Calculations on MgAl₂GeN₄ (I4̄2m, #121) with M11-L (remark: doubtful) yield a hole effective mass (harmonic mean over directions) of 0.828 m0. Calculations on chalcopyrite cadmium tin arsenide (-0.8% biaxial strain in the (110) plane) with MACE-MPA-0+D3(BJ) (machine-learned potential) yield a V/N of 28 Å³/atom. With HSE06, we obtain for Cd3MgSTe3 (P3m1) a calculated band gap of 1.4 eV. Calculations on In₂SbTe (P4/mmm, #123) with PBEsol yield a bulk modulus B0 of 54 GPa.